Within PBEsol on HSE06 geometries, F on O's site next to N on O's site in HfZrO4 [Pc] (polar orthorhombic phase, Hf and Zr in alternate (001) planes, charge -1, spin 1/2, on the O site with 1 Hf and 2 Zr at a mean 2.11 Å and the O site with 2 Hf and 2 Zr at a mean 2.19 Å, about C1 symmetry, nucleus: Hf with 7 O at 2.05 to 2.26 Å, 3.24 Å from the atom with the most spin) (remark: hardly checked against measurements for such a metal; the isotropic part lacks core polarization) is found to have a ¹⁷⁷Hf Fermi contact hyperfine interaction of -3.48 MHz and an axial part (A∥ − A_iso)/2 of the ¹⁷⁷Hf hyperfine tensor of 3.12 MHz.